RPBE//r2SCAN+rVV10 run on alpha-AlF3 (01-12), 6-fold coordinated site, reaction Al* + 3 F* + 2 C2H6(g) → Al vacancy + AlF(C2H5)2(g) + 2 HF(g) at a top Al atom (originally bonded to 6 F), 1.92 nm² cell (remark: r2SCAN+rVV10 missed its lab check on which materials etch) finished: ΔE_rxn per atom removed (overall reaction) = 7.11 eV
r2SCAN+rVV10 run on SnO2(110) (rutile, fluorinated, F coverage 9.3 nm⁻²), reaction Sn* + 4 F* + CO(g) → Sn vacancy + SnF4(CO)(g) at a top Sn atom (originally bonded to 5 O and 1 F), 1.29 nm² cell (remark: not checked against measurements; sensitive to the slab's thickness) finished: ΔE_rxn per atom removed (overall reaction) = 5.60 eV
HSE06-D3(BJ)//r2SCAN+rVV10 run on SnF4(001), reaction Sn* + 4 F* + 4 NH3(g) → Sn vacancy + Sn(NH2)4(g) + 4 HF(g) at a top Sn atom (originally bonded to 6 F), 1.65 nm² cell (remark: r2SCAN+rVV10 missed its lab check on which materials etch) finished: ΔE_rxn per atom removed (overall reaction) = 5.95 eV
RPBE//r2SCAN+rVV10 run on MnCl2(10-14), reaction Mn* + 2 Cl* + 2 SMe2(g) → Mn vacancy + MnCl2(SMe2)2(g) at a top Mn atom (originally bonded to 5 Cl), 1.58 nm² cell (remark: not checked against measurements) finished: ΔE_rxn per atom removed (overall reaction) = 0.01 eV
r2SCAN+rVV10 run on GaF3 (01-12) with one GaF3 unit added, reaction Ga* + 3 F* + 2 HNMe2(g) → GaF(NMe2)2(g) + 2 HF(g) at the added Ga atom (originally bonded to 6 F), 2.01 nm² cell (remark: this method missed its lab check on which materials etch) finished: ΔE_rxn per atom removed (overall reaction) = 3.77 eV
r2SCAN+rVV10 run on fluorinated m-ZrO2(-111) with 18.0 F/nm², reaction Zr* + 4 F* + 3 SiCl4(g) → Zr vacancy + ZrFCl3(g) + 3 SiFCl3(g) at a top Zr atom (originally bonded to 6 F; already out on the surface, 6.4 Å from its lattice site), in a rebuilt form of the surface, 1.33 nm² cell (remark: this method missed its lab check on which materials etch; the surface has many rebuilt forms, and lower ones may exist; the surface is metastable, as it has a lower form) finished: ΔE_rxn per atom removed (overall reaction) = 1.49 eV
rev-vdW-DF2//r2SCAN+rVV10 run on ZrF4 bulk in C2/c, etch reaction ZrF4(s) + 2 NMe3(g) → ZrF4(NMe3)2(g) (remark: only r2SCAN+rVV10 has a lab check's verdict) finished: ΔE_rxn per atom removed (overall reaction) = 0.01 eV
HSE06-D3(BJ)//r2SCAN+rVV10 run on LaCl3 bulk in P63/m, etch reaction LaCl3(s) + 3 HCOOH(g) → La(HCOO)3(g) + 3 HCl(g) (remark: only r2SCAN+rVV10 has a lab check's verdict) finished: ΔE_rxn per atom removed (overall reaction) = 3.43 eV
rev-vdW-DF2//r2SCAN+rVV10 run on anatase TiO2(101) fluorinated to 10.3 F per nm², reaction Ti* + 4 F* + 3 SiH4(g) → Ti vacancy + TiH3F(g) + 3 SiH3F(g) at a top Ti atom (originally bonded to 4 O and 2 F), 1.16 nm² cell (remark: r2SCAN+rVV10 missed its lab check on which materials etch) finished: ΔE_rxn per atom removed (overall reaction) = 6.20 eV
ωB97M-V//r2SCAN+rVV10 run on ZnF2(110), reaction Zn* + 2 F* + PEt3(g) → Zn vacancy + ZnF2(PEt3)(g) at a top Zn atom (originally bonded to 5 F), 1.65 nm² cell (remark: not checked against measurements) finished: ΔE_rxn per atom removed (overall reaction) = 2.71 eV
RPBE//r2SCAN+rVV10 run on YF3(010), reaction Y* + 3 F* + 2 Si(CH3)3(OCH3)(g) → Y vacancy + YF(OCH3)2(g) + 2 SiF(CH3)3(g) at a top Y atom (originally bonded to 8 F), 1.66 nm² cell (remark: r2SCAN+rVV10 missed its lab check on which materials etch) finished: ΔE_rxn per atom removed (overall reaction) = 3.49 eV
r2SCAN+rVV10 run on β-ZrF4(100) with one added ZrF4 unit, reaction Zr* + 4 F* + 2 HI(g) → ZrF2I2(g) + 2 HF(g) at the added Zr atom (originally bonded to 6 F), 1.54 nm² cell (remark: this method missed its lab check on which materials etch) finished: ΔE_rxn per atom removed (overall reaction) = 2.64 eV
HSE06-D3(BJ)//r2SCAN+rVV10 run on LaF3(0001), reaction La* + 3 F* + 3 iPrOH(g) → La vacancy + La(OiPr)3(g) + 3 HF(g) at a top La atom (originally bonded to 9 F), 1.33 nm² cell (remark: r2SCAN+rVV10 missed its lab check on which materials etch) finished: ΔE_rxn per atom removed (overall reaction) = 7.64 eV
r2SCAN+rVV10 run on fluorinated β-Ga2O3(010) with 11.6×10¹⁴ F/cm², reaction Ga* + 3 F* + NH3(g) → Ga vacancy + GaF2(NH2)(g) + HF(g) at a top Ga atom (originally bonded to 3 F and 2 O), 1.37 nm² cell (remark: this method missed its lab check on which materials etch; the surface is metastable, as it has a lower form) finished: ΔE_rxn per atom removed (overall reaction) = 5.23 eV
r2SCAN+rVV10 run on HfF4 bulk in C2/c, etch reaction HfF4(s) + NH3(g) → HfF3(NH2)(g) + HF(g) finished: ΔE_rxn per atom removed (overall reaction) = 3.92 eV